Simulation summary

1. amorphous InGaZnO$_4$, Zn atom (bonded to 3 O; 3.54 Å from the defect) at an O vacancy (charge 0; the missing O was bonded to 2 Ga and 1 Zn; nearest metals Ga at 1.3 Å, Zn at 1.9 Å, Ga at 2.5 Å, Ga at 3.1 Å and Zn at 3.4 Å): HSE06 on r2SCAN geometries (remark: such values missed their lab check; a learned potential made the glass) ⁶⁷Zn NMR quadrupolar coupling parameter C_Q 52.8 MHz